Calculated properties

Calculations on ZrW3N4 (Pm-3m) with r2SCAN yield an average interband ε_2 from 800 to 2500 nm of 67.2, a volume-normalized absorption cross-section of a small spherical particle in water, averaged over λ = 700–1350 nm of 1.01 μm² per μm³ and a volume-normalized absorption cross-section of a small spherical particle in water, averaged over λ = 400–700 nm of 15.7 μm² per μm³. Calculations on Fe3Co7 (P4/mmm) with r2SCAN+rVV10 yield an average interband ε_2 from 800 to 2500 nm of 25.0, a volume-normalized absorption cross-section of a small spherical particle in water, averaged over λ = 700–1350 nm of 6.0 μm² per μm³ and a volume-normalized absorption cross-section of a small spherical particle in water, averaged over λ = 400–700 nm of 14.4 μm² per μm³. Calculations on La4Pb2O (I4/mmm) with r2SCAN yield an average interband ε_2 from 800 to 2500 nm of 20.4, a volume-normalized absorption cross-section of a small spherical particle in water, averaged over λ = 700–1350 nm of 6.4 μm² per μm³ and a volume-normalized absorption cross-section of a small spherical particle in water, averaged over λ = 400–700 nm of 16.1 μm² per μm³. Calculations on La2CuBi4 (P-4m2) with r2SCAN yield an average interband ε_2 from 800 to 2500 nm of 19.8, a volume-normalized absorption cross-section of a small spherical particle in water, averaged over λ = 700–1350 nm of 8.1 μm² per μm³ and a volume-normalized absorption cross-section of a small spherical particle in water, averaged over λ = 400–700 nm of 15.4 μm² per μm³. With r2SCAN, we obtain for Ni5Zn2Si (I4/mmm) an average interband ε_2 from 800 to 2500 nm of 38.3, a volume-normalized absorption cross-section of a small spherical particle in water, averaged over λ = 700–1350 nm of 4.1 μm² per μm³ and a volume-normalized absorption cross-section of a small spherical particle in water, averaged over λ = 400–700 nm of 21.3 μm² per μm³. With r2SCAN, we obtain for ZrMoN (P4/nmm) an average interband ε_2 from 800 to 2500 nm of 17.2, a volume-normalized absorption cross-section of a small spherical particle in water, averaged over λ = 700–1350 nm of 6.8 μm² per μm³ and a volume-normalized absorption cross-section of a small spherical particle in water, averaged over λ = 400–700 nm of 10.9 μm² per μm³. With r2SCAN, we obtain for SrYPd (P2_1/c) an average interband ε_2 from 800 to 2500 nm of 32.1, a volume-normalized absorption cross-section of a small spherical particle in water, averaged over λ = 700–1350 nm of 6.0 μm² per μm³ and a volume-normalized absorption cross-section of a small spherical particle in water, averaged over λ = 400–700 nm of 30.0 μm² per μm³. With r2SCAN, we obtain for AcHg2 (P6/mmm) an average interband ε_2 from 800 to 2500 nm of 32.5, a volume-normalized absorption cross-section of a small spherical particle in water, averaged over λ = 700–1350 nm of 5.5 μm² per μm³ and a volume-normalized absorption cross-section of a small spherical particle in water, averaged over λ = 400–700 nm of 19.9 μm² per μm³. Calculations on Cr3SiB4 (Pmmm) with r2SCAN yield an average interband ε_2 from 800 to 2500 nm of 35.2, a volume-normalized absorption cross-section of a small spherical particle in water, averaged over λ = 700–1350 nm of 4.4 μm² per μm³ and a volume-normalized absorption cross-section of a small spherical particle in water, averaged over λ = 400–700 nm of 12.7 μm² per μm³. Calculations on Y2PtGe (P2_1/m) with r2SCAN yield an average interband ε_2 from 800 to 2500 nm of 26.7, a volume-normalized absorption cross-section of a small spherical particle in water, averaged over λ = 700–1350 nm of 4.8 μm² per μm³ and a volume-normalized absorption cross-section of a small spherical particle in water, averaged over λ = 400–700 nm of 20.1 μm² per μm³. With r2SCAN, we obtain for BiCo2O6 (P-31m) an average interband ε_2 from 800 to 2500 nm of 17.3, a volume-normalized absorption cross-section of a small spherical particle in water, averaged over λ = 700–1350 nm of 15.1 μm² per μm³ and a volume-normalized absorption cross-section of a small spherical particle in water, averaged over λ = 400–700 nm of 15.2 μm² per μm³. Calculations on Fe13Co2 (C2/m) with r2SCAN yield an average interband ε_2 from 800 to 2500 nm of 22.2, a volume-normalized absorption cross-section of a small spherical particle in water, averaged over λ = 700–1350 nm of 5.9 μm² per μm³ and a volume-normalized absorption cross-section of a small spherical particle in water, averaged over λ = 400–700 nm of 14.8 μm² per μm³. Calculations on VCrB4 (P6/mmm) with r2SCAN yield an average interband ε_2 from 800 to 2500 nm of 48.9, a volume-normalized absorption cross-section of a small spherical particle in water, averaged over λ = 700–1350 nm of 4.1 μm² per μm³ and a volume-normalized absorption cross-section of a small spherical particle in water, averaged over λ = 400–700 nm of 15.7 μm² per μm³. Calculations on K4Nb15O24 (C2/m) with r2SCAN yield an average interband ε_2 from 800 to 2500 nm of 16.1, a volume-normalized absorption cross-section of a small spherical particle in water, averaged over λ = 700–1350 nm of 8.9 μm² per μm³ and a volume-normalized absorption cross-section of a small spherical particle in water, averaged over λ = 400–700 nm of 20.8 μm² per μm³. With r2SCAN+rVV10, we obtain for LiRhAl3 (Cmcm) an average interband ε_2 from 800 to 2500 nm of 38.3, a volume-normalized absorption cross-section of a small spherical particle in water, averaged over λ = 700–1350 nm of 6.4 μm² per μm³ and a volume-normalized absorption cross-section of a small spherical particle in water, averaged over λ = 400–700 nm of 16.5 μm² per μm³. With r2SCAN, we obtain for Bi4As3S (Pm) an average interband ε_2 from 800 to 2500 nm of 39.1, a volume-normalized absorption cross-section of a small spherical particle in water, averaged over λ = 700–1350 nm of 2.5 μm² per μm³ and a volume-normalized absorption cross-section of a small spherical particle in water, averaged over λ = 400–700 nm of 6.6 μm² per μm³. Calculations on Ti8Al4CN3 (P-3m1) with r2SCAN yield an average interband ε_2 from 800 to 2500 nm of 27.1, a volume-normalized absorption cross-section of a small spherical particle in water, averaged over λ = 700–1350 nm of 6.3 μm² per μm³ and a volume-normalized absorption cross-section of a small spherical particle in water, averaged over λ = 400–700 nm of 13.5 μm² per μm³. Calculations on Zr6C5 (C2/m) with r2SCAN yield an average interband ε_2 from 800 to 2500 nm of 17.9, a volume-normalized absorption cross-section of a small spherical particle in water, averaged over λ = 700–1350 nm of 7.1 μm² per μm³ and a volume-normalized absorption cross-section of a small spherical particle in water, averaged over λ = 400–700 nm of 14.3 μm² per μm³. With r2SCAN+rVV10, we obtain for TbAl2Ge2 (P-3m1) an average interband ε_2 from 800 to 2500 nm of 16.0, a volume-normalized absorption cross-section of a small spherical particle in water, averaged over λ = 700–1350 nm of 7.5 μm² per μm³ and a volume-normalized absorption cross-section of a small spherical particle in water, averaged over λ = 400–700 nm of 11.5 μm² per μm³. With r2SCAN, we obtain for Hf2CuSi2 (C2/m) an average interband ε_2 from 800 to 2500 nm of 25.7, a volume-normalized absorption cross-section of a small spherical particle in water, averaged over λ = 700–1350 nm of 4.9 μm² per μm³ and a volume-normalized absorption cross-section of a small spherical particle in water, averaged over λ = 400–700 nm of 13.1 μm² per μm³. With r2SCAN, we obtain for BaPdGe2 (Cmcm) an average interband ε_2 from 800 to 2500 nm of 23.5, a volume-normalized absorption cross-section of a small spherical particle in water, averaged over λ = 700–1350 nm of 8.6 μm² per μm³ and a volume-normalized absorption cross-section of a small spherical particle in water, averaged over λ = 400–700 nm of 21.9 μm² per μm³. Calculations on Ta2Te (P4/nmm) with r2SCAN+rVV10 yield an average interband ε_2 from 800 to 2500 nm of 30.0, a volume-normalized absorption cross-section of a small spherical particle in water, averaged over λ = 700–1350 nm of 4.6 μm² per μm³ and a volume-normalized absorption cross-section of a small spherical particle in water, averaged over λ = 400–700 nm of 11.7 μm² per μm³. With r2SCAN, we obtain for Ta3GaC2 (P6_3/mmc) an average interband ε_2 from 800 to 2500 nm of 32.1, a volume-normalized absorption cross-section of a small spherical particle in water, averaged over λ = 700–1350 nm of 2.8 μm² per μm³ and a volume-normalized absorption cross-section of a small spherical particle in water, averaged over λ = 400–700 nm of 10.4 μm² per μm³. With r2SCAN, we obtain for Ag3ZnIn (P-1) an average interband ε_2 from 800 to 2500 nm of 47.6, a volume-normalized absorption cross-section of a small spherical particle in water, averaged over λ = 700–1350 nm of 2.6 μm² per μm³ and a volume-normalized absorption cross-section of a small spherical particle in water, averaged over λ = 400–700 nm of 12.7 μm² per μm³.